Computed values

Within r2SCAN molecular dynamics, the recoil ejection of SiHCl2 from the surface of Si0.5Ge0.5(100)-(2×1):H surface (initially one H per dimer atom) with HCl added at a coverage of 4.9 nm⁻² (SiHCl2 recoiling as a unit along the outward normal, bound to the surface by 1 Si–Ge bond, its Si initially 2.42 Å below the uppermost atom, 1.22 nm² supercell at 0 K) (remark: not checked against measurements; may be off, as the trajectory didn't conserve energy well; the threshold for a recoil of one of its atoms alone could be quite different) is found to have an energy threshold for recoil-induced ejection (E_thr) of 2.84 eV and a ratio of threshold recoil energy to frozen-atom removal energy of 1.16. Within r2SCAN molecular dynamics, the recoil ejection of InBr from the surface of a-InGaZnO4 with each replaced O exchanged for 2 Br, 3.4 per nm², starting from the bare surface (InBr kicked as a whole normal to and out of the surface, 3 In-O and 2 In-Br bonds to the surface, In lying 1.86 Å below the top atom, 1.16 nm² lateral cell, 0 K) (remark: not checked against measurements; it passes close to another atom; a learned potential made the glass; the threshold for a recoil of one of its atoms alone could be quite different) is found to have an E_th (In ejected as InBr2) of 8.65 eV. Within r2SCAN molecular dynamics, the recoil ejection of H from the surface of Si(110), with one H on each top Si atom, then modified (added HCl: 1.6 per nm²) (kick along the outward normal to the H atom, which has 1 H-Si bond to the surface and lies 1.12 Å below the highest atom, 1.25 nm² cell at 0 K) (remark: this method missed its lab check on differences between elements' cohesive energies) is found to have an energy threshold for recoil-induced ejection (E_thr) of 3.98 eV and a ratio of threshold recoil energy to frozen-atom removal energy of 1.08. The recoil ejection of Mo from the surface of bare Mo(100) surface (kick 25° from the outward normal at a random open azimuth to the outermost Mo, which has 9 Mo–Mo bonds to the surface, 0.79 nm² cell at 0 K) was studied in r2SCAN molecular dynamics (remark: this method missed its lab check on differences between elements' cohesive energies; a weaker kick sends it skimming sideways, and might free it in the end), where its energy threshold for recoil-induced ejection (E_thr) equals 8.47 eV and its ratio of threshold recoil energy to frozen-atom removal energy equals 1.33.